{"formula": "L21 Co2FeAl", "case": "(110) surface plane, 8.0 Å thin film", "xc": "DFT (PBEsol)", "density of states within about 0.2 eV of the Fermi level [states/eV per atom]": 0.698, "spin polarisation near the Fermi level [%]": -25.24, "largest spin moment on one atom [μB]": 2.698}
{"formula": "hexagonal Cu3Sn", "sg": "P6_3/mmc", "xc": "r2SCAN meta-GGA", "remark": "doubtful", "density of states within about 0.2 eV of the Fermi level [states/eV per atom]": 0.281}
{"formula": "β-tin Si", "case": "(110) surface plane, 6.8 Å thin film", "xc": "SCC-DFTB (tight binding)", "remark": "doubtful: the k-mesh, or the interpolation on it, may be too coarse", "density of states within about 0.2 eV of the Fermi level [states/eV per atom]": 0.545}
{"formula": "orthorhombic TaNbN2", "sg": "Imm2", "case": "(100) surface plane, 5.8 Å thin film", "xc": "DFT-LDA", "density of states within about 0.2 eV of the Fermi level [states/eV per atom]": 0.616}
{"formula": "trigonal Si3Ge2Sn", "sg": "P3m1", "xc": "DFT-LDA", "density of states within about 0.2 eV of the Fermi level [states/eV per atom]": 0.079}
{"formula": "orthorhombic CuSn3O4", "sg": "Pmm2", "case": "2D form, 2 ML", "xc": "r²SCAN+rVV10", "density of states within about 0.2 eV of the Fermi level [states/eV per atom]": 0.202}
{"formula": "orthorhombic AuCu2Sn", "sg": "Ama2", "case": "(100) surface plane, 4.3 Å thin film", "xc": "DFT (PBEsol)", "density of states within about 0.2 eV of the Fermi level [states/eV per atom]": 0.403}
{"formula": "hexagonal MoP", "sg": "P6_3/mmc", "case": "(10-10) surface plane, 5.5 Å thin film", "xc": "DFT-LDA", "density of states within about 0.2 eV of the Fermi level [states/eV per atom]": 0.703}